{"formula": "a-In–Ga–Zn–O with cation ratio In:Ga:Zn = 2:1:3", "case": "Zn atom (bonded to 4 O and 1 H; to 4 O without the defect; 2.18 Å from the defect) at an O vacancy with one H 2.6 Å away (charge -1; as H on metal; the missing O was bonded to 3 In and 1 Zn; the metals nearest to the vacant site are In at 1.8 Å, Zn at 2.3 Å, In at 2.3 Å, In at 2.6 Å and Zn at 2.8 Å)", "xc": "HSE06 on r²SCAN geometries", "remark": "such values missed their lab check; a learned potential made the glass; it may ionize in a larger cell; metals trap two of the electrons, and in HSE06 such forms are almost never as stable as charge +1", "nuclear quadrupole coupling constant C_Q of ⁶⁷Zn [MHz]": -15.0}
{"formula": "amorphous ternary oxide containing gallium and zinc in a mole ratio of 1 to 2", "case": "Zn atom (bonded to 4 O; 3.62 Å from the defect) at an O vacancy holding one H (charge +1; as H on metal; the missing O was bonded to 2 Ga and 1 Zn; nearest metals Zn at 1.9 Å, Ga at 2.0 Å, Ga at 2.4 Å, Zn at 3.2 Å and Ga at 3.3 Å)", "xc": "LAK on r²SCAN geometries", "remark": "such values missed their lab check; a learned potential made the glass; the sign means little, as η is near 1", "nuclear quadrupole coupling constant C_Q of ⁶⁷Zn [MHz]": 14.2}
{"formula": "amorphous ternary oxide containing indium and zinc in a mole ratio of 1 to 2", "case": "Zn atom (bonded to 4 O; 3.40 Å from the defect) at interstitial H (charge -1; as a hydroxyl; nearest metals Zn at 2.2 Å, In at 2.5 Å, Zn at 2.5 Å, Zn at 2.6 Å and Zn at 2.7 Å)", "xc": "DFT (r2SCAN)", "remark": "such values missed their lab check; a learned potential made the glass; it may ionize in a larger cell; metals trap two of the electrons, and in HSE06 such forms are almost never as stable as charge +1; includes a lasting rearrangement of the glass", "nuclear quadrupole coupling constant C_Q of ⁶⁷Zn [MHz]": 40.4, "electric-field-gradient (EFG) asymmetry η": 0.74}
{"formula": "amorphous ternary oxide containing gallium and zinc in a mole ratio of 1 to 5", "case": "Zn atom (bonded to 5 O at 1.94 to 2.16 Å), melt-quench model no. 7, without defects", "xc": "HSE06 on r²SCAN geometries", "remark": "such values missed their lab check; a learned potential made the glass", "nuclear quadrupole coupling constant C_Q of ⁶⁷Zn [MHz]": 19.9}